First-principles data

Task: estimate the B3LYP-D4/C-PCM result for the third transition state in the aqueous cleavage of the Si-N bond of SiF3-NHSiH3 (a cluster model of silicon nitride) by NH2OH (by its O) (3 further explicit waters, etchant at 1 mol/L, associative path; at this point: Si-O forms).
Answer: interatomic distance r(Si-N) for the bond to the departing group 1.748 Å, magnitude of the imaginary wavenumber 92 cm⁻¹, interatomic distance r(Si-O) for the developing bond 2.437 Å and angle between the forming bond and the leaving-group bond 83 °

Q: What does HSE06 on r2SCAN+rVV10 geometries give for a free-standing (110) film of 2 cation layers cut from tetragonal (P42/nmc) HfO2 (indexed on a 3.6 × 3.6 × 5.2 Å cell, with 2 H2O taken up on each face per 26 Å² cell) (remark: not checked against measurements; sensitive to the arrangement of H)?
A: The absolute value of the vacuum-level discontinuity across the film is 0.01 eV.

Q: What does transition-state theory on optB88-vdW//r2SCAN+rVV10 give for isopropoxodimethylaluminium adsorbed on a full inhibitor layer of acetic acid (bound by AcOH + OH* → C2H3O2* + H2O; 5.4 per nm²) on amorphous Al2O3 with 7.2 OH per 100 Å² of surface (at a gas pressure of 10 Pa, in a 1.11 nm² simulation cell) (remark: not checked against measurements; one patch of a glass that a learned potential made; the reference layer relaxed to a lower form; the slab has a lower form; with estimated vibrations)?
A: The log10 θeq of the intact molecule at 250 °C, neglecting reactions is -4.5.

Q: What does harmonic transition-state theory on r2SCAN+rVV10//rev-vdW-DF2 give for the reaction Mo(C6H6)2* + O* → Mo(cyclo[CCHCHCHCHCH])(C6H6)* + OH* on Mo(110) precovered with 4.6 O per nm² (1.75 nm² cell) (remark: the same calculation in rev-vdW-DF2 missed its lab check on clean surfaces' barriers; may be too fast, as any rise to the separated fragments isn't counted)?
A: The log10 of the forward rate coefficient in s⁻¹ per surface site at 200 °C, for unit coverages of the reactants is -3.3, the log10 of the forward rate coefficient in s⁻¹ per surface site at 300 °C, for unit coverages of the reactants is -0.5 and the log10 of the forward rate coefficient in s⁻¹ per surface site at 400 °C, for unit coverages of the reactants is 1.5.

Q: What does PBE0-D3(BJ)//ωB97X-D3(BJ) give for gaseous SiF3(NH2) (name: aminotrifluorosilane) (remark: not checked against measurements)?
A: The vertical ionization energy is 11.34 eV and the IE_ad is 10.56 eV.

Q: What does PBEsol + Landauer transport give for the hcp Ru(0001)/TaC(001)/hcp Ru(0001) sandwich with 4 atomic layers of rock-salt TaC (stack listed bottom to top, 5:3:5 surface unit cells, maximum strain 2.5%, twist between close-packed rows of successive crystals 14° then 14°) (remark: the same calculation in r2SCAN missed its lab check on sharp joins of pure metals; an idealized interface; a lower structure may exist)?
A: The RA is 1.73 fΩ m², the R̄ is 74.7 % and the G/A (Landauer) is 0.4312 ×10¹⁵ S/m².

Q: What does PBEsol (partly with r2SCAN force constants) + T-matrix and Boltzmann transport give for P on N's site in BN (space group F-43m) (neutral, 1e20 defects/cm³, 300 K, relaxation-time approximation) (remark: the same calculation in r2SCAN missed its lab check)?
A: The phonon frequency f_50 at 50% of the accumulated κph is 7.6 THz and the phonon MFP at 50% thermal conductivity accumulation is 430 nm.

Task: estimate the r2SCAN meta-GGA result for the Va_{Pd} defect in palladium silicide (Pd2Si) (space group P-62m, No. 189) (remark: not checked against measurements; the vibrations may not be converged with the k-points; the crystal distorts easily, so it may depend on the cell; may be far off, as the crystal is nearly unstable).
Answer: Vineyard attempt frequency along c 2.1 THz